Computed values

Within optB86b-vdW, Zr substituting for Mn in MnGaGe in P4/nmm (25% Zr) is found to have a near-Fermi-level density of states (DOS, window half-width ≈ 0.4 eV) of 0.568 states/eV per atom, an electron spin polarization in an energy window around EF of 5.79 %, a net magnetic moment of the simulation cell (spin only) of 7.591 Bohr magnetons and a highest spin moment of any atom of 2.689 Bohr magnetons.
orthorhombic Ba2F5 in Ibam was studied in DFT-PBEsol, where its near-Fermi-level density of states (DOS, window half-width ≈ 0.4 eV) equals 0.979 states/eV per atom.
Within MS-B86bl, SrNi3Si2 in P63/mmc is found to have a near-Fermi-level density of states (DOS, window half-width ≈ 0.4 eV) of 0.461 states/eV per atom.
Within DFT-r2SCAN, orthorhombic ordered Ni2Ge0.5Si0.5 in Pmn2_1 is found to have a near-Fermi-level density of states (DOS, window half-width ≈ 0.4 eV) of 0.415 states/eV per atom.
Within DFT-PBEsol, Sn substituting for Al in Pd2CuAl4 in P4/mmm (1 in 16) is found to have a near-Fermi-level density of states (DOS, window half-width ≈ 0.4 eV) of 0.289 states/eV per atom.
Within DFT-PBEsol, N substituting for O (5-fold site) in Mg6FeO8 in Fm-3m (1 in 16) is found to have a near-Fermi-level density of states (DOS, window half-width ≈ 0.4 eV) of 0.187 states/eV per atom, an electron spin polarization in an energy window around EF of -96.84 %, a net magnetic moment of the simulation cell (spin only) of 5 Bohr magnetons and a highest spin moment of any atom of 1.953 Bohr magnetons.
The point defect Cu_{Ni} in tetragonal SrVNiAs2 in I-4m2 (1/5 substitution) was studied in DFT-r2SCAN, where its near-Fermi-level density of states (DOS, window half-width ≈ 0.4 eV) equals 0.388 states/eV per atom, its electron spin polarization in an energy window around EF equals 55.51 %, its net magnetic moment of the simulation cell (spin only) equals 6.096 Bohr magnetons and its highest spin moment of any atom equals 1.621 Bohr magnetons.
tetragonal Sr5Ga2Bi in I4/mcm was studied in DFT-HSE06, where its near-Fermi-level density of states (DOS, window half-width ≈ 0.4 eV) equals 0.692 states/eV per atom, its GH equals 14.41 GPa, its VRH-averaged elastic modulus E equals 36.35 GPa, its C11 equals 41.88 GPa, its C12 equals 17.89 GPa and its C13 equals 20.42 GPa.
Within DFT-r2SCAN, rhombohedral WRu3Ge4 in R3 is found to have a near-Fermi-level density of states (DOS, window half-width ≈ 0.4 eV) of 0.579 states/eV per atom.
Within AM05, rhombohedral Rh3Te8 in R-3 is found to have a near-Fermi-level density of states (DOS, window half-width ≈ 0.4 eV) of 0.360 states/eV per atom.
orthorhombic Pd3Bi in Pmma was studied in DFT-r2SCAN, where its near-Fermi-level density of states (DOS, window half-width ≈ 0.4 eV) equals 0.484 states/eV per atom.
Ni substituting for Cu in Co3CuAl4 in P2/m (1 in 4) was studied in r2SCAN+rVV10, where its near-Fermi-level density of states (DOS, window half-width ≈ 0.4 eV) equals 0.483 states/eV per atom.
Within DFT-PBEsol, the point defect Bi_{W} in orthorhombic WCrO4 in Cmmm (1/4 substitution) (remark: not the ground state) is found to have a near-Fermi-level density of states (DOS, window half-width ≈ 0.4 eV) of 0.287 states/eV per atom, an electron spin polarization in an energy window around EF of 36.25 %, a net magnetic moment of the simulation cell (spin only) of 12.45 Bohr magnetons and a highest spin moment of any atom of 2.430 Bohr magnetons.
Within DFT-r2SCAN, the point defect Sb_{In} (6-fold site) in rhombohedral In3Se4 in R-3m (1/12 substitution) is found to have a near-Fermi-level density of states (DOS, window half-width ≈ 0.4 eV) of 0.250 states/eV per atom.
Ga substituting for Zn in Au7Zn in Fm-3m (1 in 4) was studied in DFT-PBEsol, where its near-Fermi-level density of states (DOS, window half-width ≈ 0.4 eV) equals 0.316 states/eV per atom.
The point defect N_{C} (site 2 of 2) in Ti4GaC3 MAX phase (N doping level: 16.7%) was studied in DFT-HSE06, where its near-Fermi-level density of states (DOS, window half-width ≈ 0.4 eV) equals 0.242 states/eV per atom.
Within DFT-PBEsol, the point defect Fe_{Cr} in tetragonal TiCr2Pt9 in P4/mmm (1/8 substitution) is found to have a near-Fermi-level density of states (DOS, window half-width ≈ 0.4 eV) of 0.912 states/eV per atom, an electron spin polarization in an energy window around EF of 39.82 %, a net magnetic moment of the simulation cell (spin only) of 23.99 Bohr magnetons and a highest spin moment of any atom of 3.340 Bohr magnetons.
Within DFT-r2SCAN, Y3AlO in R-3m is found to have a near-Fermi-level density of states (DOS, window half-width ≈ 0.4 eV) of 0.584 states/eV per atom.
cubic La6Sn2NO in Fm-3m was studied in DFT-PBEsol, where its near-Fermi-level density of states (DOS, window half-width ≈ 0.4 eV) equals 0.761 states/eV per atom.
The point defect Mn_{Ge} in tetragonal PdNiGe in P4/nmm (1/8 substitution) was studied in MS-B86bl, where its near-Fermi-level density of states (DOS, window half-width ≈ 0.4 eV) equals 0.276 states/eV per atom, its electron spin polarization in an energy window around EF equals 9.13 %, its net magnetic moment of the simulation cell (spin only) equals 4.977 Bohr magnetons and its highest spin moment of any atom equals 4.011 Bohr magnetons.
Within DFT-r2SCAN, a neutral Hf-on-Zr antisite in Hf6Zr2Mn in P-62m (27-atom cell) is found to have a near-Fermi-level density of states (DOS, window half-width ≈ 0.4 eV) of 1.072 states/eV per atom.
The point defect Cu_{Rh} in tetragonal NbRhCo2 in P4/mmm (1/8 substitution) was studied in DFT-PBEsol (remark: doubtful: the cells may differ in a second way, such as a distortion that only some of them made, so their differences needn't come from the stated change), where its near-Fermi-level density of states (DOS, window half-width ≈ 0.4 eV) equals 0.912 states/eV per atom.
orthorhombic LaCe3In2Ge4 in Amm2 was studied in DFT-r2SCAN, where its near-Fermi-level density of states (DOS, window half-width ≈ 0.4 eV) equals 0.824 states/eV per atom, its electron spin polarization in an energy window around EF equals 43.33 % and its highest spin moment of any atom equals 0.925 Bohr magnetons.
The neutral point defect H_{i} in cubic ScPdCuSn in F-43m (32-site supercell) was studied in DFT-HSE06, where its near-Fermi-level density of states (DOS, window half-width ≈ 0.4 eV) equals 0.225 states/eV per atom.